First-principles data

Ca2Mg2Cu6Zn9 in R-3m, rhombohedral by DFT (PBEsol) -> 300 K nanowire resistivity for a square cross section 8 nm on a side 25.8 μΩ·cm
rock-salt ScSe in Fm-3m, cubic by DFT (PBEsol) -> 300 K nanowire resistivity for a square cross section 8 nm on a side 47.5 μΩ·cm